DFT results

Q: What does r2SCAN+D3(BJ) give for a sheet of AsSbCl3I3 (P3) (1 layer) (remark: doubtful)?
A: The electron affinity (EA) is 3.87 eV.

Task: estimate the DFT-r2SCAN result for a neutral gallium monovacancy (V<sub>Ga</sub>) (next to 1 N) in Ga<sub>2</sub>Al<sub>2</sub>N<sub>3</sub>Sb (Pm) (32-atom cell).
Answer: near-Fermi-level density of states (DOS, window half-width ≈ 0.4 eV) 0.165 states/eV per atom

Q: What does PET-OMat-S (machine-learned potential) give for Ge5SnSiC5 (Pm)?
A: The isotropic shear modulus μ (Hill approximation) is 71.73 GPa, the Hill Young's modulus E<sub>H</sub> is 178.9 GPa, the highest Γ-point phonon frequency of the simulation cell is 812.2 1/cm, the polycrystalline Poisson's ratio ν (Hill average) is 0.247, the aggregate compressional wave velocity V<sub>P</sub> is 6.234 km s⁻¹ and the aggregate shear-wave velocity V<sub>S</sub> is 3.614 km s⁻¹.

Task: estimate the PW91 result for a (001) slab of W<sub>2</sub>Mo (Fmmm) (20.0 Å film).
Answer: electron work function 4.81 eV

Task: estimate the DFT-PBEsol result for ruthenium incorporated on the molybdenum sublattice (Ru<sub>Mo</sub>) (site 2 of 2) in WMo<sub>3</sub>N<sub>4</sub> (P-3m1) (1 in 12).
Answer: a 2.831 Å, cell parameter along the c axis 11.37 Å, average of the 6 shortest interatomic distances from the doping site 2.218 Å and lattice volume change on a per-atom basis -0.081 %

Task: estimate the DFT-PBE result for neutral interstitial oxygen (O<sub>i</sub>) in Mn<sub>2</sub>NiO<sub>3</sub> (P-3m1) (48-atom cell) (remark: doubtful).
Answer: maximum local spin moment 3.891 μ_B

Task: estimate the PET-OMat-S (machine-learned potential) result for neutral interstitial silicon (Si<sub>i</sub>) in Zn<sub>2</sub>SnSiO<sub>6</sub> (R3) (40-atom cell, from the pure elements).
Answer: E<sub>form</sub> 3.27 eV

Q: What does DFT-PBE give for CoPtSi2 (P21)?
A: The V/N is 12.8 A^3/atom.

Q: What does DFT (LDA) give for a (111) slab of LuIn<sub>3</sub> (Pm-3m) (5.2 Å film)?
A: The average nearest-neighbor distance ⟨d<sub>NN</sub>⟩ is 2.976 Å, the film thickness measured between the outermost atomic centers is 2.828 Å and the min. internuclear distance is 2.965 Å.

Q: What does DFT-PBEsol give for a (110) slab of In<sub>2</sub>PAs (I-42d) (17.2 Å film)?
A: The electron affinity (EA) is 4.42 eV.

Q: What does SevenNet-l3i5 (machine-learned potential) give for LaAgO<sub>2</sub> (R-3m)?
A: The V/N is 19.8 A^3/atom.

Q: What does DFT-r2SCAN give for a (110) slab of Li (Im-3m) (7.3 Å film)?
A: The E<sub>surf</sub> is 0.49 J/m2.